Within HSE06-D3(BJ)//r2SCAN+rVV10, the reaction N-H* + Hf(NMe2)4 → N-Hf(NMe2)3* + HNMe2 (Hf(NMe2)4 = tetrakis(dimethylamido)hafnium) at a full inhibitor layer of HCOOH (bound by HCOOH + NH2* → CHO2* + NH3; 4.3 per nm²), less one molecule per cell, on amorphous Si3N4 film surface with NH2 and NH site densities of 4.3 and 4.3 nm⁻², respectively (1.16 nm² supercell) (remark: not checked against measurements; its edge-sharing tetrahedra may be unusually reactive; one patch of a glass that a learned potential made; other bonds change too; the separated products may be too high; the slab has a lower form) is found to have a reaction energy (from the separated reactants to the separated products) of -1.81 eV.
CHCHCCHCH dissociation into CHCHC and C2H2 on the Ni-terminated (100) surface of δ-Ni2Si (lattice axes b < a < c) was studied in rev-vdW-DF2 (remark: not checked against measurements), where its reaction energy (each species adsorbed separately) equals 0.44 eV.
Within rev-vdW-DF2, an adsorbed palladium cluster of 4 atoms on clean α-Al2O3(0001) (prior to any reaction with the substrate) (remark: the same calculation in r2SCAN+rVV10 missed its lab check; the flat form isn't level) is found to have an energy of the heaped or upright form less the flat-lying form of 0.44 eV.
Within HSE06-D3(BJ)//r2SCAN+rVV10, the reaction O-H* + Mo(cht)(CO)3 → O-Mo(CO)3(cht·H)* (Mo(cht)(CO)3 = tricarbonyl(cycloheptatriene)molybdenum) at a full inhibitor layer of bis(dimethylamino)dimethylsilane (bound by SiMe2(NMe2)2 + H* → SiC4H12N* + C2H7N; 2.1 per nm²), less one molecule per cell, on amorphous SiO2 with 4.1 OH per nm² (1.45 nm² cell) (remark: not checked against measurements; a lower path may exist; one patch of a glass that a learned potential made; the reference layer relaxed to a lower form; the slab has a lower form) is found to have a transition-state energy (relative to the separated reactants) of 0.78 eV, an activation barrier (from the adsorbed state) of 1.64 eV and a shift of the transition-state energy by the inhibitor (inhibited less uninhibited surface, each at its best site) of 0.80 eV.
HfO2 in the tetragonal P42/nmc structure with B replacing 12.5% of the cations, charge-balanced by vacancies on 3.12% of the O sites (zero stress, one Hf28B4O62 special quasirandom structure (SQS)) was studied in DFT (LDA) (remark: the same calculation in r2SCAN+rVV10 missed its lab check; the tetragonal cell is distorted, and is tetragonal only on average), where its energy relative to the polar Pca21 phase equals 52.5 meV per formula unit.
Within DFT-r2SCAN, substitutional selenium in Si-I is found to have a unpaired electrons (charge +2) of 0.0, a unpaired electrons (charge +1) of 1, a unpaired electrons (charge 0) of 0.0 and a local moment on the Se atom (charge +1, in its PAW sphere) of 0.05 μB.
Within HSE06 (relaxed in HSE06), O_i in amorphous InGaZnO4 with a low mass density of 5.53 g/cm³ (at a site where it rests at charge 0 as a peroxide ion, with O bonded to Zn at 1.89 Å, In at 2.10 Å, and O bonded to Ga at 1.88 Å, Zn at 2.13 Å, Fermi level at the conduction band minimum, against ½O2) (remark: a learned potential made the glass; not checked against measurements, and a related check on crystals missed; one site in one model) is found to have a formation energy (charge 0) of 1.09 eV.
The reaction O-H* + ZrCp(NMe2)3 → O-Zr(C5H5)(NMe2)2* + HNMe2 (first ligand exchange) on hydroxylated m-HfO2(001) with 7.6 bridging OH groups per nm² (1.06 nm² surface cell) was studied in transition-state theory on ωB97M-V//r2SCAN+rVV10 (remark: r2SCAN+rVV10 missed its lab check on barriers; a lower path may exist; crowded by its periodic images), where its log10 of the rate constant of crossing the barrier in s⁻¹ (from the adsorbed state, 100 °C) equals 10.6, its log10 of the rate constant of crossing the barrier in s⁻¹ (from the adsorbed state, 200 °C) equals 11.2, its log10 of the rate constant of crossing the barrier in s⁻¹ (from the adsorbed state, 300 °C) equals 11.5 and its log10 of the rate constant of crossing the barrier in s⁻¹ (from the adsorbed state, 400 °C) equals 11.8.
Within CCSD(T)//ωB97X-D3(BJ), the gas-phase dissociative ionization e⁻ + GeCl2Br → GeCl2 + Br⁺ + 2 e⁻ (remark: not checked against measurements) is found to have a thermochemical threshold energy at 0 K of 12.99 eV.
the gas-phase reaction ZnCl(NiPr2) → ZnHCl + iPrN=CMe2 was studied in CCSD(T)//PBE0-D3(BJ) (remark: not checked against measurements), where its activation enthalpy at 298 K (one step) equals 163.0 kJ/mol.
Within RPBE//rev-vdW-DF2, an overlayer of CHC on Al-terminated Al3Ti(110) (surface cell area 1.4 nm²) (remark: not checked against measurements; the surface itself rearranges; at best metastable in rev-vdW-DF2; may be far too high, as forms that rebuild the surface were set aside) is found to have a mean formation energy per adsorbate (12.9 per nm², against CH4(g) and H2(g)) of 4.23 eV.
Within rev-vdW-DF2, CHCHCHCO adsorbed on Rh(211) (remark: this method missed its lab check) is found to have a formation energy (against CH4(g), H2O(g) and H2(g)) of 3.70 eV.
Within B2GP-PLYP-D3(BJ)//ωB97X-D3(BJ), the gas-phase DEA channel C2H3Cl + e⁻ → CHClCH⁻ (as loosely bound fragments) + H (parent molecule: chloroethylene) (remark: not checked against measurements) is found to have a thermochemical threshold energy at 0 K of 1.47 eV.
Within ωB97M-V//ωB97X-D3(BJ), the gas-phase dissociation Ru(acac)(CO)2 → Ru(CO)2 + acac (acac: acetylacetonato) (remark: not checked against measurements) is found to have a bond dissociation energy at 0 K of 4.40 eV.
amorphous MoN with one molybdenum atom removed (averaged over the different sites) was studied in PBEsol on r2SCAN geometries (remark: not checked against measurements; a learned potential made the glass; sites were chosen for an easy hop of the host's atom), where its formation energy (against bulk Mo) equals 2.02 eV.
Within binary-encounter-Bethe (BEB) theory on Hartree-Fock orbitals with an ωB97M-V threshold, gaseous BF3(OMe2) (name: (dimethyl ether)trifluoroboron) (remark: not checked against measurements) is found to have a total electron-impact ionization cross section at 200 eV of 9.42 Å², a total electron-impact ionization cross section at 500 eV of 6.05 Å² and a total electron-impact ionization cross section at 1000 eV of 3.81 Å².